{"compound": "Li8 Po1 Te3", "space_group": "Pm-3m, cubic", "method": "PET-MAD-S 1.6 (machine-learned potential)", "transverse speed of sound in a polycrystal [km/s]": 2.166, "elastic Debye temperature [K]": 249.3}